Calculated properties

Crystal & Space group & Theory & Result \\
\hline
Ni2RhAl3 & P4/mmm & r2SCAN & absorptive part of the interband relative permittivity at 3 eV 8.3; absorptive part of the interband relative permittivity at 5 eV 7.7 \\
Cu2PdSe3 & C2/m & r2SCAN & absorptive part of the interband relative permittivity at 3 eV 4.1; absorptive part of the interband relative permittivity at 5 eV 6.0 \\
Fe5Rh4Ir & P4/mmm & r2SCAN & absorptive part of the interband relative permittivity at 3 eV 25; absorptive part of the interband relative permittivity at 5 eV 7.0 \\
KLi4Cu3F12 & Im-3 & r2SCAN & absorptive part of the interband relative permittivity at 0.5 eV 0.00; absorptive part of the interband relative permittivity at 0.75 eV 0.00; absorptive part of the interband relative permittivity at 1 eV 0.23; absorptive part of the interband relative permittivity at 1.25 eV 0.18; absorptive part of the interband relative permittivity at 1.5 eV 0.12; absorptive part of the interband relative permittivity at 2 eV 0.05 \\
LaZn2Ga2 & I4/mmm & r2SCAN & absorptive part of the interband relative permittivity at 3 eV 20; absorptive part of the interband relative permittivity at 5 eV 9.0 \\
CsAu3Ga2 & Pnma & r2SCAN & absorptive part of the interband relative permittivity at 0.5 eV 64; absorptive part of the interband relative permittivity at 0.75 eV 49; absorptive part of the interband relative permittivity at 1 eV 31; absorptive part of the interband relative permittivity at 1.25 eV 28; absorptive part of the interband relative permittivity at 1.5 eV 21; absorptive part of the interband relative permittivity at 2 eV 17 \\
Hf3In5 & Cmmm & r2SCAN & absorptive part of the interband relative permittivity at 0.5 eV 51; absorptive part of the interband relative permittivity at 0.75 eV 37; absorptive part of the interband relative permittivity at 1 eV 29; absorptive part of the interband relative permittivity at 1.25 eV 30; absorptive part of the interband relative permittivity at 1.5 eV 30; absorptive part of the interband relative permittivity at 2 eV 23 \\
BaNi2In & Pmma & r2SCAN & absorptive part of the interband relative permittivity at 0.5 eV 55; absorptive part of the interband relative permittivity at 0.75 eV 43; absorptive part of the interband relative permittivity at 1 eV 27; absorptive part of the interband relative permittivity at 1.25 eV 20; absorptive part of the interband relative permittivity at 1.5 eV 17; absorptive part of the interband relative permittivity at 2 eV 14 \\
Ca2Cu3Ga6 & P-62m & r2SCAN & absorptive part of the interband relative permittivity at 0.5 eV 44; absorptive part of the interband relative permittivity at 0.75 eV 61; absorptive part of the interband relative permittivity at 1 eV 72; absorptive part of the interband relative permittivity at 1.25 eV 52; absorptive part of the interband relative permittivity at 1.5 eV 27; absorptive part of the interband relative permittivity at 2 eV 19 \\
Ca2InBiSb & P21/m & r²SCAN+rVV10 & absorptive part of the interband relative permittivity at 3 eV 12; absorptive part of the interband relative permittivity at 5 eV 7.4 \\
Lu3HgN & Pm-3m & r2SCAN & absorptive part of the interband relative permittivity at 0.5 eV 22; absorptive part of the interband relative permittivity at 0.75 eV 16; absorptive part of the interband relative permittivity at 1 eV 13; absorptive part of the interband relative permittivity at 1.25 eV 11; absorptive part of the interband relative permittivity at 1.5 eV 10; absorptive part of the interband relative permittivity at 2 eV 21 \\
Hf3Cu2Zn9 & Immm & r2SCAN & absorptive part of the interband relative permittivity at 3 eV 11; absorptive part of the interband relative permittivity at 5 eV 11 \\
Zr4AuGa & P4/mcc & r2SCAN & absorptive part of the interband relative permittivity at 3 eV 11; absorptive part of the interband relative permittivity at 5 eV 7.8 \\
NbSe3 & Cmcm & r²SCAN+rVV10 & absorptive part of the interband relative permittivity at 3 eV 10; absorptive part of the interband relative permittivity at 5 eV 10 \\
Ag2Au6Sb & Cmmm & r2SCAN & absorptive part of the interband relative permittivity at 3 eV 7.1; absorptive part of the interband relative permittivity at 5 eV 5.1 \\
Sc4HfN4 & I4/m & r2SCAN & absorptive part of the interband relative permittivity at 0.5 eV 35; absorptive part of the interband relative permittivity at 0.75 eV 17; absorptive part of the interband relative permittivity at 1 eV 13; absorptive part of the interband relative permittivity at 1.25 eV 12; absorptive part of the interband relative permittivity at 1.5 eV 16; absorptive part of the interband relative permittivity at 2 eV 7.4 \\
Ba2Au3Sn & Pmm2 & r2SCAN & absorptive part of the interband relative permittivity at 3 eV 4.9; absorptive part of the interband relative permittivity at 5 eV 6.6 \\
Mg3Pt2Ga & Ibam & r2SCAN & absorptive part of the interband relative permittivity at 3 eV 6.7; absorptive part of the interband relative permittivity at 5 eV 4.5 \\
MgHf2Ga2 & P4/mbm & r2SCAN & absorptive part of the interband relative permittivity at 3 eV 14; absorptive part of the interband relative permittivity at 5 eV 9.8 \\
La2Ir4Ge3Sb & P-4m2 & r2SCAN & absorptive part of the interband relative permittivity at 3 eV 12; absorptive part of the interband relative permittivity at 5 eV 9.9 \\
LaPtTe & C2/m & r²SCAN+rVV10 & absorptive part of the interband relative permittivity at 0.5 eV 0.23; absorptive part of the interband relative permittivity at 0.75 eV 1.9; absorptive part of the interband relative permittivity at 1 eV 4.2; absorptive part of the interband relative permittivity at 1.25 eV 6.6; absorptive part of the interband relative permittivity at 1.5 eV 8.0; absorptive part of the interband relative permittivity at 2 eV 13 \\
BaMgIn & C2/m & r2SCAN & absorptive part of the interband relative permittivity at 3 eV 11; absorptive part of the interband relative permittivity at 5 eV 3.5 \\
La2GaSb & Cmcm & r²SCAN+rVV10 & absorptive part of the interband relative permittivity at 3 eV 11; absorptive part of the interband relative permittivity at 5 eV 9.0 \\
YbNiGe2 & Immm & r2SCAN & absorptive part of the interband relative permittivity at 0.5 eV 69; absorptive part of the interband relative permittivity at 0.75 eV 55; absorptive part of the interband relative permittivity at 1 eV 31; absorptive part of the interband relative permittivity at 1.25 eV 27; absorptive part of the interband relative permittivity at 1.5 eV 23; absorptive part of the interband relative permittivity at 2 eV 17 \\
C15 UAl2 & - & r2SCAN & absorptive part of the interband relative permittivity at 3 eV 20; absorptive part of the interband relative permittivity at 5 eV 9.1 \\
CaZnBi2 & I4/mmm & r²SCAN+rVV10 & absorptive part of the interband relative permittivity at 3 eV 22; absorptive part of the interband relative permittivity at 5 eV 7.4 \\
BaNi2P2 & I4/mmm & r2SCAN & absorptive part of the interband relative permittivity at 3 eV 5.4; absorptive part of the interband relative permittivity at 5 eV 7.5 \\
BaLa3Au4 & Pm & r2SCAN & absorptive part of the interband relative permittivity at 3 eV 6.3; absorptive part of the interband relative permittivity at 5 eV 6.8 \\
Sr2AuZn7 & P-4m2 & r2SCAN & absorptive part of the interband relative permittivity at 3 eV 5.1; absorptive part of the interband relative permittivity at 5 eV 4.9 \\
Gd2Ag & I4/mmm & r2SCAN & absorptive part of the interband relative permittivity at 0.5 eV 30; absorptive part of the interband relative permittivity at 0.75 eV 28; absorptive part of the interband relative permittivity at 1 eV 27; absorptive part of the interband relative permittivity at 1.25 eV 20; absorptive part of the interband relative permittivity at 1.5 eV 18; absorptive part of the interband relative permittivity at 2 eV 17 \\
Y2Rh3ZnGa4 & P-4m2 & r2SCAN & absorptive part of the interband relative permittivity at 0.5 eV 89; absorptive part of the interband relative permittivity at 0.75 eV 57; absorptive part of the interband relative permittivity at 1 eV 33; absorptive part of the interband relative permittivity at 1.25 eV 28; absorptive part of the interband relative permittivity at 1.5 eV 19; absorptive part of the interband relative permittivity at 2 eV 11 \\
Sc6BiSb5 & C2/m & r²SCAN+rVV10 & absorptive part of the interband relative permittivity at 3 eV 15; absorptive part of the interband relative permittivity at 5 eV 7.2 \\